First-principles data

[transition-state theory on HSE06-D3(BJ)//r2SCAN+rVV10 with a CCSD(T) cluster correction] noncrystalline SiO2 with a mixed termination of Me3SiO (2.1 per nm²) and OH (2.1 per nm²), etch step (*O)3Si(OH) + HF(g) + HF(g) → (*O)2SiF(OH) + *OH + HF(g) (HF breaking the Si-O back bond, with a second HF as the proton's relay), Si site with initial Si-O bond lengths of 1.60, 1.61, 1.62 and 1.65 Å, cleavage of the 1.60 Å bond, 1.45 nm² surface cell (remark: r2SCAN+rVV10 missed its lab check on barriers; a higher saddle may lie on the way; one patch of a glass that a learned potential made; one site of one small amorphous model): log base 10 of the per-second reaction rate constant of the adsorbed species at 25 °C = -16.0, log base 10 of the per-second reaction rate constant of the adsorbed species at 250 °C = -4.5, log base 10 of the per-second reaction rate constant of the adsorbed species at 600 °C = 1.6
[transition-state theory on RPBE//r2SCAN+rVV10] hydroxylated monoclinic HfO2(-111), with 2.3 terminal OH and 2.3 bridging OH per nm², reaction O-H* + AsCl3 → O-AsCl2* + HCl (first ligand exchange), 1.31 nm² cell (remark: r2SCAN+rVV10 missed its lab check on barriers; the reference surface relaxed to a lower form; the surface rearranged as it relaxed): base-10 log of the elementary-step rate constant, in s⁻¹, from the adsorbed initial state at 100 °C = 7.7, base-10 log of the elementary-step rate constant, in s⁻¹, from the adsorbed initial state at 200 °C = 8.7
[transition-state theory on HSE06-D3(BJ)//r2SCAN+rVV10] otherwise H-terminated Ge(001)-(2×1), reaction SnCl2(g) → SnCl2* (addition to dangling bonds; the Sn atom bridges the two sites) at the two atoms of one dimer (bare Ge and bare Ge), A = 2.56 nm² per surface cell (remark: r2SCAN+rVV10 missed its lab check on barriers; a barrierless path may exist; a lower path may exist): log10[k(300 °C)/s⁻¹], starting from the adsorbed state = 4.2, log10[k(400 °C)/s⁻¹], starting from the adsorbed state = 5.6, log10[k(500 °C)/s⁻¹], starting from the adsorbed state = 6.5
[transition-state theory on RPBE//r2SCAN+rVV10] otherwise clean 1 ML Ge/Si(001)-(2×1), reaction PHC(CH3)3* → PH* + H* + CH2C(CH3)2(g) (β-hydride elimination; the group's β H atom goes to a surface Ge atom that is two bonds from its site) at the two atoms of one dimer (Ge-PHC(CH3)3 and Ge-H), A = 2.36 nm² per surface cell (remark: not checked against measurements): common logarithm of the reaction rate constant over the barrier (s⁻¹) at T = 400 °C = -1.6, common logarithm of the reaction rate constant over the barrier (s⁻¹) at T = 600 °C = 1.8, common logarithm of the reaction rate constant over the barrier (s⁻¹) at T = 800 °C = 4.0, common logarithm of the reaction rate constant over the barrier (s⁻¹) at T = 1000 °C = 5.4
[transition-state theory on HSE06-D3(BJ)//r2SCAN+rVV10 with a ωB97M-V cluster correction] otherwise Cl-terminated Si(001)-(2×1), reaction B(CH3)3(g) → B(CH3)2* + CH3* (dissociative adsorption) at the two atoms of one dimer (bare Si and bare Si), in-plane supercell area of 2.36 nm² (remark: r2SCAN+rVV10 missed its lab check on barriers): base-10 log of the elementary-step rate constant, in s⁻¹, from the adsorbed initial state at 800 °C = 10.0, base-10 log of the elementary-step rate constant, in s⁻¹, from the adsorbed initial state at 1000 °C = 10.1
[transition-state theory on HSE06-D3(BJ)//r2SCAN+rVV10 with a ωB97M-V cluster correction] β-Si3N4(0001) bearing 6.0 NH2 groups and 6.0 NH groups per nm², reaction N-SiCl3* + NH2 → N-SiCl2(NH2)* + Cl (ligand's substitution by a radical; following N-H* + SiCl4 → N-SiCl3* + HCl; the grafted Si is bonded to one NH of the surface), A = 1.50 nm² per surface cell (remark: not checked against measurements; its electronic state is in doubt; the products lie above the transition state): base-10 logarithm of the rate constant (s⁻¹) at 300 °C, with the start of the path as the reference state = 7.9, base-10 logarithm of the rate constant (s⁻¹) at 400 °C, with the start of the path as the reference state = 8.4
[transition-state theory on r2SCAN+rVV10] hydroxylated Al2O3(0001) of the α phase, with 15.3 bridging OH groups per nm², reaction O-H* + BEt3 → O-BEt2* + C2H6 (first ligand exchange), in-plane supercell area of 1.37 nm² (remark: this method missed its lab check on barriers; a higher saddle may lie on the way; other bonds change too): base-10 log of the elementary-step rate constant, in s⁻¹, from the adsorbed initial state at 100 °C = -7.9, base-10 log of the elementary-step rate constant, in s⁻¹, from the adsorbed initial state at 200 °C = -3.6, base-10 log of the elementary-step rate constant, in s⁻¹, from the adsorbed initial state at 300 °C = -0.7, base-10 log of the elementary-step rate constant, in s⁻¹, from the adsorbed initial state at 400 °C = 1.2